{"compound": "AlSiTaO6", "space_group": "P42nm, no. 102", "method": "TM", "theoretical smallest valence-to-conduction band gap at the same k-point [eV]": 2.446}
{"compound": "HfZrMn3Ge4", "space_group": "Fmm2, no. 42", "method": "DFT-PBEsol", "formation energy per atom [eV per atom]": -0.47}
{"compound": "MgCu2TiSe4", "space_group": "I-4, no. 82", "method": "DFT-PBEsol", "formation energy per atom [eV per atom]": -0.68}
{"compound": "C4H5NO3", "space_group": "P212121, no. 19", "system": "P = 3 GPa", "method": "r²SCANh", "theoretical smallest valence-to-conduction band gap at the same k-point [eV]": 5.418}
{"compound": "ZrTaFe2Ir2Ga2", "space_group": "P-4m2, no. 115", "method": "MACE-MPA-0 (machine-learned potential)", "volume per atom [Å3/atom]": 14.8}
{"compound": "Ti3Ru5Al4", "space_group": "Pmm2", "method": "DFT (LDA)", "average DOS within approximately ±0.4 eV of the Fermi level [states/eV per atom]": 0.502}
{"compound": "RuIr", "space_group": "P-3m1", "system": "-1% biaxial strain in the (0001) plane", "method": "DFT-r2SCAN", "out-of-plane strain normal to (0001) [%]": 0.684}
{"compound": "gamma-MoC", "method": "DFT (LDA)", "average DOS within approximately ±0.2 eV of the Fermi level [states/eV per atom]": 0.217, "average Fermi velocity [10⁵ m/s]": 5.568, "Voigt–Reuss–Hill shear modulus [GPa]": 266.7, "aggregate Young's modulus Y (VRH) [GPa]": 652.5, "elastic stiffness constant C11 [GPa]": 680.7, "elastic stiffness constant C12 [GPa]": 240.4}
{"compound": "hexagonal Co3N", "system": "NM calculation", "method": "DFT-r2SCAN", "lattice parameter along the a axis [Å]": 4.460, "cell parameter along the c axis [Å]": 4.282, "theoretical density [g/cc]": 8.589, "avg. NN distance rNN [Å]": 1.854, "experiment": "Co3N (hexagonal close-packed): density 7.92 g/cm³"}
{"compound": "Cu2GaFeO4", "space_group": "P-6m2, no. 187", "system": "strained +1.5% in shear between [1-100] and [0001]", "method": "DFT-r2SCAN", "largest single-site spin moment (m_max) [Bohr magnetons]": 4.030, "energy relative to the unstrained structure [meV/atom]": 0.223, "τ [GPa]": 0.395}
{"compound": "C20H14F4O4", "space_group": "P-1, no. 2", "method": "CHGNet 0.3.0+D3(BJ) (machine-learned potential)", "remark": "doubtful: it relaxed to a cell whose proportions differ from the given one's by over 8%", "lowest optical phonon frequency at Γ (imaginary shown as negative) [cm^-1]": 20.61}
{"compound": "LuNi2Al3", "space_group": "P6/mmm, no. 191", "method": "DFT-PBE", "lattice parameter along the a axis [Å]": 8.921, "cell parameter along the c axis [Å]": 4.052, "experiment": "a = 9, c = 4.032 Å (HoNi2.6Ga2.4 type)"}
{"compound": "LaInMgTeSe2", "space_group": "Pm, no. 6", "method": "DFT-HSE06", "theoretical bandgap [eV]": 1.98}
{"compound": "ZnSiO3", "space_group": "Pnma, no. 62", "system": "using the ZnGeO3 cell parameters", "method": "DFT-PBEsol", "orientationally averaged effective hole mass (harmonic average) [mₑ]": 1.962, "median photon energy of the optical transitions [eV]": 9.731}
{"compound": "Ti4Ni3", "space_group": "P6/mmm", "method": "BEEF-vdW", "average DOS within approximately ±0.2 eV of the Fermi level [states/eV per atom]": 1.058}
{"compound": "CoPd3GeSi3", "space_group": "Pm, no. 6", "method": "DFT-r2SCAN", "Pd-site bond length averaged over the 10 nearest neighbours [Å]": 2.659}
{"compound": "RuNb3C2N2", "space_group": "P3m1, no. 156", "system": "using the TaNb3C2N2 cell parameters", "method": "DFT-r2SCAN", "avg. NN distance rNN [Å]": 2.175, "Ru-site bond length averaged over the 6 nearest neighbours [Å]": 2.238}
{"compound": "ordered InTe0.5Se0.25S0.25", "space_group": "R3m, no. 160", "method": "r²SCAN+D3(BJ)", "CBM effective mass [mₑ]": 0.11}
{"compound": "Sn3S", "space_group": "Pmm2", "system": "+3% biaxial strain in the (001) plane, other dimensions held", "method": "DFT-r2SCAN", "remark": "doubtful: the k-mesh, or the interpolation on it, may be too coarse", "average DOS within approximately ±0.2 eV of the Fermi level [states/eV per atom]": 0.347, "average Fermi velocity [10⁵ m/s]": 8.493}
{"compound": "GeSi4C5", "space_group": "Cm", "method": "GFN1-xTB (tight binding)", "orientationally averaged effective hole mass (harmonic average) [mₑ]": 0.699, "Voigt–Reuss–Hill shear modulus [GPa]": 131.6, "aggregate Young's modulus Y (VRH) [GPa]": 322.8, "Poisson's ratio (Voigt–Reuss–Hill average)": 0.226, "calculated Vickers hardness (empirical relation) [GPa]": 19.87}
{"compound": "ordered Mg0.2Zn0.8O", "space_group": "Immm, no. 71", "system": "under biaxial strain of +1% in the (001) plane", "method": "MS0", "theoretical bandgap [eV]": 1.60, "experiment": "Mg0.2Zn0.8O (alloy, wurtzite, P63mc): optical gap 3.75 eV (film, 300 K, nominal composition, Mg fraction 0.1725 by EDX, Tauc plot of absorption)"}
{"compound": "ScAgCu2F8", "space_group": "I-4", "system": "+3.6% biaxial strain in the (001) plane", "method": "DFT (LDA)", "remark": "doubtful", "total magnetic moment per atom [Bohr magnetons per atom]": 0.00}
{"compound": "ordered Cu3Si0.5Ge0.5", "space_group": "Pmm2, no. 25", "method": "DFT-r2SCAN", "volume per atom [Å3/atom]": 12.0}
{"compound": "TiMo2S2Se4", "space_group": "P3m1, no. 156", "method": "DFT (LDA)", "average DOS within approximately ±0.2 eV of the Fermi level [states/eV per atom]": 0.266}